Computed values

## CuMo2SbO8 in C2/c, no. 15, V(O)×
r²SCAN results
ΔM_tot per vacancy: 0.00 μ_B